First-principles data

interstitial O at the (101) twin boundary in MnP-type NiSi, one solute atom per 1.01 nm² | RPBE (remark: not checked against measurements) | segregation energy from its most stable form, which pushes one Ni off its site into an interstice, in bulk NiSi (negative if bound) (most stable site): -1.71 eV